| Formula | Space group | Case | Functional | Result |
|---|---|---|---|---|
| C16H13N3O5S | P-1 | - | HSE06 | calculated energy gap 3.20 eV |
| Cu7P12S9Br7 | P63mc | - | r2SCAN | electron density-of-states effective mass 5.3 m0; effective DOS Nc (T = 300 K) 3.1e+20 cm^-3; energy of the next conduction band above the lowest one 0.00 eV; effective mass (holes) 3.2 m0; mdh* 3.9 m0; Nv at 300 K 2e+20 cm^-3 |
| Tl₂Cr₂GeTe₆ | C2/m, #12 | - | r2SCAN+rVV10 | DOS at EF 0.29 per eV per atom |
| ScPd₈Al₂ | Immm, #71 | - | r2SCAN | Sc 3d projected DOS at the Fermi level (states/eV per Sc atom) 0.32; Pd 4d projected DOS at the Fermi level (states/eV per Pd atom) 0.18; Al 3p projected DOS at the Fermi level (states/eV per Al atom) 0.33 |
| Sr₂EuOsO₆ | P2₁/c, #14 | - | r2SCAN | Os–O nearest-neighbor distance 1.96 Å; Eu–O nearest-neighbor distance 2.29 Å; Sr–O nearest-neighbor distance 2.53 Å |
| NiRh₆Ir₅ | Cmmm, #65 | - | r2SCAN | calculated band-gap energy (incl. SOC) 0.00 eV |
| MnFe₂Zn₆ | C2/m, #12 | - | r2SCAN | magnetisation μ0M 0.83 T; spin polarization ratio at the Fermi level -14 % |
| LaAg₅Te₄ | Immm, #71 | - | r2SCAN+rVV10 shifted to the HSE06 gap | refractive index n (λ → ∞) 3.33; ion-clamped dielectric constant 11.1; n(589 nm) 3.63; static electronic birefringence 0.489; birefringence value (Δn) at λ = 589 nm 0.622; absorption threshold for vertical transitions at α = 1 μm⁻¹ 0.70 eV |
| Ba₈PdPt₂In | P2/m, #10 | - | r2SCAN | Ba 5d projected DOS at the Fermi level (states/eV per Ba atom) 0.46; Pd 4d projected DOS at the Fermi level (states/eV per Pd atom) 0.029; Pt 5d projected DOS at the Fermi level (states/eV per Pt atom) 0.033; In 5s projected DOS at the Fermi level (states/eV per In atom) 0.041; In 5p projected DOS at the Fermi level (states/eV per In atom) 0.88 |
| CoMnFeO₄ | P4₁22, #91 | - | r2SCAN+U shifted to the HSE06 gap | refractive index n (λ → ∞) 2.20; ion-clamped dielectric constant 4.83; n(589 nm) 2.34; static electronic birefringence 0.200; birefringence value (Δn) at λ = 589 nm 0.270; absorption threshold for vertical transitions at α = 1 μm⁻¹ 2.35 eV |
| (O₂)Sb(Cl₂)F₆ | P1̄, #2 | Mössbauer hyperfine parameters of 121Sb | r2SCAN+rVV10 | average Mössbauer isomer shift (IS) referenced to InSb 9.93 mm/s |
| Fr₂Ag₂ZrTe₄ | C222, #21 | - | r2SCAN+rVV10 | volume per atom 37.1 A^3/atom |